Simulation summary

Calculations on O11Ti4W (space group Pmm2, orthorhombic) with HSE06 yield a calculated bandgap of 0.69 eV.